Computed values

crystal  symmetry  system  method  remark  result
C₆H₆IAs  P2₁/m  -  rVV10  doubtful  directionally averaged hole effective mass (harmonic mean) 3.416 m0
HgMg₄O₅  I4/m  -  PBEsol  doubtful  directionally averaged hole effective mass (harmonic mean) 1.824 m0
Li₆O₆U  R-3m  +3% biaxial strain in the (0001) plane  r2SCAN  doubtful: two programs disagree under PBEsol  directionally averaged hole effective mass (harmonic mean) 2.533 m0
LiNbRhGa  F-43m  -  r2SCAN  -  directionally averaged hole effective mass (harmonic mean) 0.279 m0; modulus of rigidity (Hill average) 81.96 GPa; VRH Young's modulus 210.9 GPa; single-crystal elastic constant C11 226.6 GPa; single-crystal elastic constant C12 133.7 GPa
Ba₃HfMnO₉Ti  P3m1  -  r2SCAN  doubtful  directionally averaged hole effective mass (harmonic mean) 1.223 m0
NiZrO3  R-3  -  r2SCAN  doubtful  directionally averaged hole effective mass (harmonic mean) 3.893 m0
C₇H₄Br₂O  P2₁/m  -  LDA  -  directionally averaged hole effective mass (harmonic mean) 1.271 m0
Mg2ZnSe2Te  Cmc21  -  r2SCAN  -  directionally averaged hole effective mass (harmonic mean) 0.513 m0